Calculated properties

| Compound | Symmetry | Functional | Remark | Result | lab value |
|---|---|---|---|---|---|
| wulfenite (MoPbO4) | - | PBE0 | - | cell length a 5.466 Å; unit-cell edge length c 12.157 Å | a = 5.432 Å (tetragonal) |
| Mo2Ag2O7 | P-1 | BLYP | it relaxed far from the starting structure | formation energy per atom -1.6 eV/atom | - |